Computed values

Task: estimate the DD-PBE0 on HSE06 geometries result for Ga on Zr's site next to Sc on Zr's site in monoclinic ZrO2 (P21/c) (charge -1, spin 1/2, about C1 symmetry, nucleus: Zr with 7 O at 2.05 to 2.27 Å, 3.68 Å from the atom with the most spin) (remark: this charge is never the stable one).
Answer: quadrupole coupling eQVzz/h of ⁹¹Zr -24.5 MHz and net spin on the atom (in its Voronoi cell) -0.001 electrons

Q: What does DFT-HSE06 give for the Al–Sc complex (Al_Zr–Sc_Hf) in ordered Hf0.5Zr0.5O2 (Pc) (polar orthorhombic phase, Hf and Zr in alternate (001) planes, charge -1, spin 1/2, about C1 symmetry, nucleus: Zr with 7 O at 2.03 to 2.31 Å, 4.72 Å from the atom with the most spin) (remark: this charge is never the stable one)?
A: The quadrupole coupling eQVzz/h of ⁹¹Zr is 23.7 MHz, the field-gradient asymmetry η is 0.84 and the net spin on the atom (in its Voronoi cell) is 0.001 electrons.